PBEsol on HSE06 geometries predicts that substitutional Os on the Zr site in monoclinic ZrO₂ (P2₁/c, no. 14) (charge -3, spin 1/2, about C1 symmetry, nucleus: Os with 4 O at 1.97 to 2.09 Å and 1 Zr at 2.64 Å, part of the defect and with the most spin) (remark: transition-metal guests' couplings missed their lab check; this charge is never the stable one; much of the isotropic part may be the PAW potential's error; the PAW potential made test molecules' isotropic parts too large; the orbital term is left out, and may be large; the isotropic part lacks core polarization) has a ¹⁸⁹Os isotropic hyperfine coupling constant of -169 MHz.